First-principles data

Calculations on Ga on Ti's site next to a vacancy of O in rutile TiO2 (P42/mnm) (charge 0, spin 1/2, about C1 symmetry, nucleus: Ti with 6 O at 2.00 to 2.02 Å, with the most spin) with r²SCAN on HSE06 geometries (remark: the defect's images may have set the spin's place) yield a spin density integrated over the atom's Voronoi cell of 0.474 electrons.
Calculations on *Al(CH₃)F₂ → *Al(CH₃)F + *F over Pt(111) with harmonic transition-state theory on optB88-vdW//rev-vdW-DF2 (remark: the same calculation in rev-vdW-DF2 missed its lab check on barriers) yield a log10 γ at 300 °C, γ = reaction probability per gas-surface collision of -2.4.
Calculations on the reaction Ir(hfac)(CO)2* → Ir(CF3C(O)CC(CF3)O)(CO)2* + H* on Ir(211) precovered with 7.7 O per nm² (1.82 nm² cell, hfac: hexafluoroacetylacetonate) with RPBE//rev-vdW-DF2 (remark: the barrier may be far too high, as the path may not begin at the reactant's lowest pose; it binds differently on the clean surface) yield a transition-state energy relative to that on the clean surface, both referenced to the gas phase of 4.85 eV.
With PBEsol on HSE06 geometries, we obtain for the complex formed by aluminum-site hafnium and nitrogen-site carbon in wurtzite aluminum nitride (charge -1, spin 1/2, about Cs symmetry, nucleus: Al with 4 N at 1.85 to 1.91 Å, 5.29 Å from the atom with the most spin) a ²⁷Al quadrupolar coupling constant of 2.24 MHz and a spin density integrated over the atom's Voronoi cell of 0.013 electrons.
With HSE06-D3//r²SCAN+rVV10, we obtain for HBr adsorbed on fluorinated bixbyite In₂O₃(111) with 10.1 F per nm² (intact molecule, surface coverage 0.56 nm^-2) (remark: not checked against measurements; one of several forms of this termination; at best metastable, as a reacted form is lower in r2SCAN+rVV10) an adsorbate binding energy Eb (more negative = stronger binding) of -0.57 eV.
Calculations on beryllium diffusion via vacancies in niobium trialuminide (NbAl₃) (I4/mmm, no. 139) (substitutional on the Al site, paired with V_Al) with DFT-r2SCAN (remark: not checked against measurements) yield a solute–vacancy binding energy (positive = attractive) of -0.09 eV.
With harmonic transition-state theory on RPBE//rev-vdW-DF2, we obtain for the reaction SiCH3* + H* → CH4* + Si* on Si/Ti-terminated Ti5Si3(0001) (remark: the program warned about an electronic state; a stray imaginary mode, so a lower structure may lie near; a lower path, on which other bonds change too, may exist; a much lower path may exist) a log10 k_fwd (s⁻¹ per site, unit coverages) at 200 °C of -24.7, a log10 k_fwd (s⁻¹ per site, unit coverages) at 300 °C of -17.8, a log10 k_fwd (s⁻¹ per site, unit coverages) at 400 °C of -13.0 and a base-10 logarithm of the per-site reverse rate constant in s⁻¹ at 300 °C and unit coverages of -9.2.
With LAK with a full core hole on r²SCAN geometries, we obtain for the O atom (of those within 4 Å) whose 1s level changes most at an O vacancy (charge +2) in amorphous Ga-Zn oxide (Ga:Zn = 1:2) (remark: such values missed their lab check; a learned potential made the glass; most sites include a lasting rearrangement of the glass) an O K-edge XAS center-of-mass shift vs. the same atom with no defect (avg. of the 6 sites with 1 O–Ga and 2 O–Zn bonds) of -0.11 eV and an O K-edge XAS center-of-mass shift vs. the same atom with no defect (avg. of the 10 sites with 1 O–Ga and 3 O–Zn bonds) of -0.16 eV.
Calculations on gaseous MoCl3(NEt2) (name: trichloro(diethylamido)molybdenum) with G0W0@ωB97X-D3(BJ)//ωB97X-D3(BJ) (remark: not checked against measurements) yield a BE of occupied level 19 (levels counted from the highest, degeneracies grouped) of 16.7 eV, a BE of occupied level 20 (levels counted from the highest, degeneracies grouped) of 17.1 eV, a BE of occupied level 21 (levels counted from the highest, degeneracies grouped) of 20.1 eV, a BE of occupied level 22 (levels counted from the highest, degeneracies grouped) of 21.4 eV, a BE of occupied level 23 (levels counted from the highest, degeneracies grouped) of 23.7 eV and a BE of occupied level 24 (levels counted from the highest, degeneracies grouped) of 24.0 eV.
With DD-PBE0 on HSE06 geometries, we obtain for the complex formed by interstitial lithium and gallium-site zinc in monoclinic gallium oxide (charge +1, spin 1/2, on the Ga site with 4 O at a mean 1.84 Å, about C1 symmetry, nucleus: O with 3 Ga at 1.88 to 2.03 Å, 2.31 Å from the atom with the most spin) a ¹⁷O A_iso of -68.6 MHz, a ¹⁷O dipolar hyperfine coupling T (A∥ = a_iso + 2T) of -53.8 MHz, a quadrupolar coupling constant χ of oxygen-17 of -1.07 MHz and a spin density integrated over the atom's Voronoi cell of 0.320 electrons.
With PBE0-D3(BJ)//ωB97X-D3(BJ), we obtain for the gas-phase addition WOF4 + HBr → W(OH)BrF4 (remark: not checked against measurements) a reaction enthalpy ΔHr (298 K) of -4.2 kJ/mol.
With binary-encounter-Bethe (BEB) theory on G0W0 levels//ωB97X-D3(BJ), we obtain for gaseous Mo(OEt) (name: ethoxomolybdenum) (remark: not checked against measurements) a total electron-impact ionization cross section at 8 eV of 0.147 Å², a total electron-impact ionization cross section at 10 eV of 1.03 Å², a total electron-impact ionization cross section at 12 eV of 2.22 Å², a total electron-impact ionization cross section at 15 eV of 4.12 Å², a total electron-impact ionization cross section at 20 eV of 7.27 Å² and a total electron-impact ionization cross section at 30 eV of 11.3 Å².
Calculations on a Cl atom (bonded to Ga, and to Ni of the surface) of intact adsorbed GaCl3 on bare (010) surface of NiSi (space group Pnma, b < a and b < c) (at a coverage of 0.89/nm²) with r²SCAN on r²SCAN+rVV10 geometries (remark: the thin slab distorts; the surface is metastable, as it has a lower form; partly dissociated, with a bond stretched by over 18%; at best metastable, as a reacted form is lower) yield a Bader effective charge of chlorine in the ground state of -0.57 e, a Bader charge of Cl with the core hole (hole charge included) of -0.01 e and a Bader electrons gained by the adsorbate upon core-hole creation (overestimates the charge transfer) of 0.60.
With r²SCAN-D4/SMD//B3LYP-D4, we obtain for the aqueous cleavage of the Si-O bond of Si(SiH3)3-OH (a cluster model of silicon) by F⁻ (3 further explicit waters, etchant at 1 mol/L, associative path) (remark: this method missed its lab check) a ΔG of the product complex vs. separated reactants (25 °C) of 78.9 kJ/mol.
Calculations on the H interstitial near the amorphous SiO₂/monolayer MoS₂ interface (ML MoS₂, d = 0.4 Å from interface 1, coordinated by 1 O for q = +1 and by 1 S for q = -1) with HSE06+D3(BJ) (remark: one site in one model) yield a total spin magnetic moment (q = -1) of 0.00 μB, a nearest-neighbour distance of the H atom (H–S), q = -1 of 1.396 Å and a partial charge of the hydrogen atom from intrinsic atomic orbitals, charge state -1 of 0.02 e.
Calculations on perovskite BaTiO3 ((001) film clamped to the lattice of LaNiO3, space group P4mm, pseudocubic axes a ≤ b) with PBEsol on r²SCAN+rVV10 geometries (remark: this method missed its lab check) yield an ε∞,aa of 5.95, a high-frequency dielectric constant along b of 5.95 and a cc component of the high-frequency dielectric tensor ε∞ of 4.94.
With DFT-r2SCAN, we obtain for interstitial H in amorphous In-W-O with an In/W atomic ratio of 5/1 (sample #3 (165 atoms), Fermi level at the CBM, relative to ½H₂) (remark: a learned potential made the glass; not checked against measurements) a formation energy at the most stable site in charge state +1 of -0.95 eV, a minimum formation energy across sites in the -1 charge state, excluding non-hydride configurations at -1 of 0.51 eV and a formation energy of the charge -1 defect at its most stable site as an OH group with two electrons trapped alongside of -0.44 eV.
Calculations on lithium diffusion via vacancies in vanadium aluminum carbide (V₂AlC) (P6₃/mmc, no. 194) (substitutional on the Al site, paired with V_Al) with RPBE on r²SCAN geometries (remark: the same calculation in r2SCAN missed its lab check) yield a Q at fixed vacancy concentration of 0.89 eV.
With HSE06 ΔSCF on r²SCAN+rVV10 geometries, we obtain for a Cl atom (bonded to Si; 1.9 Å above the adsorbate-free surface's top heavy atom) of intact adsorbed SiCl4 on clean m-ZrO₂(1̄11) (at a coverage of 0.75/nm²) (remark: its lab check passed, but had no case like this; at best metastable, as a reacted form is lower) a Cl 2p3/2 BE (vs. E_vac of the adsorbate-free surface, one-point calibration to experiment) of 204.08 eV.
With ωB97X-D3(BJ), we obtain for the transition state of the gas-phase protolysis TaH3Cp2 + CH3OH → TaH3(CH3O)Cp + CpH (on the singlet surface) an interatomic distance R(Ta-C) of the cleaving bond of 2.71 Å, a Ta-C Mayer bond order (breaking bond) of 0.57, an interatomic distance R(H-O) of the cleaving bond of 1.30 Å, a H-O Mayer bond order (breaking bond) of 0.33, a distance between the Ta and O atoms of the bond being made of 2.01 Å and a Mayer bond order of the forming Ta-O bond of 0.72.
With r²SCAN+rVV10, we obtain for the reaction Si-O + H2 → Si-H + H-O of one molecule with one Si-O bond in densified vitreous SiO₂ (initial adsorbate-free structure, one representative bond, r = 1.61 Å, attacked atom Si (neighbors O ×4), leaving atom O (neighbors Si ×2, bond angle 142°)) (remark: the glass is a bond-switching model) a Bader charge on the attacked Si atom of 3.26 e and a Bader charge on the leaving O atom of -1.63 e.
With RPBE//rev-vdW-DF2, we obtain for the reaction Rh(C2H4)2(acac)* → Rh(C2H4)(acac)* + C2H4* on Rh(111) precovered with 11.4 Al per nm² (1.57 nm² cell, acac: acetylacetonate) (remark: the layer has a lower arrangement that the search missed; the barrier may be far too high, as the path may not begin at the reactant's lowest pose; the surface itself rearranges; the search may have missed a lower arrangement of the layer; the clean surface's value is doubtful; it binds differently on the clean surface) a transition-state energy relative to that on the clean surface, both referenced to the gas phase of -2.30 eV.
With DFT-HSE06, we obtain for the complex formed by interstitial hydrogen and hafnium-site lanthanum in hafnium silicate (HfSiO₄) (I4₁/amd, no. 141) (charge +2, spin 1, about C1 symmetry, nucleus: O with 1 Si at 1.64 Å and 1 Hf at 2.07 Å, 6.67 Å from the atom with the most spin) (remark: the defect's images may have set the spin's place) a principal component of A(¹⁷O) with the smallest absolute value of 10.6 MHz, a ¹⁷O A-tensor eigenvalue of intermediate magnitude of 11.1 MHz, an oxygen-17 hyperfine interaction tensor eigenvalue farthest from zero of -119 MHz and a core-polarisation term of the isotropic ¹⁷O HFCC of 36.5 MHz.
Calculations on hafnium-site lanthanum in ferroelectric orthorhombic hafnium oxide (spin magnetic moments of 3 and 2 μB in charge states +2 and +1, respectively) with r²SCAN + one-dimensional multiphonon theory with HSE06 coupling (remark: the same atoms are lower as another defect; the spin is unsure; one charge would lose its carrier to a band; from an extrapolated curve; such values missed their lab check badly, and real capture can be far faster) yield a direct multiphonon-emission cross section for valence-band hole capture at 300 K, q = +1 of 1.3e-21 cm².